DFT results

HISS gives nitrogen vacancy (V_N) in the vicinity of the Si3N4/Si(111) interface (site in the amorphous Si3N4 film, 2.9 Å off interface 2, CN = 3 (Si)) (remark: one site in one model; includes a wider rearrangement of the stack; the same calculation in HSE06 missed its lab check) a transition level above valence band of Si (+1/-1) of 0.31 eV.

LC-ωPBE-D3(BJ)/SMD//B3LYP-D4 gives the aqueous cleavage of the Si-Sb bond of SiH2(OH)-SbH2 (a cluster model of antimony-doped silicon) by F⁻ (3 extra explicit H2O, [etchant] = 1 M, associative pathway) (remark: this method missed its lab check) a Gibbs energy of the reactant complex relative to the separated reactants (25 °C) of 23.2 kJ/mol, a Gibbs energy of the first transition state relative to the separated reactants (Si-F forms, 25 °C) of 47.4 kJ/mol, a Gibbs energy of the first intermediate relative to the separated reactants (adduct, 25 °C) of 29.7 kJ/mol, a Gibbs energy of the second transition state relative to the separated reactants (Si-Sb breaks, 25 °C) of 40.1 kJ/mol, a Gibbs energy of the second intermediate relative to the separated reactants (with the bond broken and a new group on the center, 25 °C) of 21.4 kJ/mol and a Gibbs energy of the third transition state relative to the separated reactants (H transfer, 25 °C) of 35.6 kJ/mol.